DFT results

With r²SCAN, we obtain for CaCuGa (Imm2) a width of the hyperbolic region of 0.00 eV and a ⟨ε$_{2}$^inter⟩ (800–2500 nm) of 30.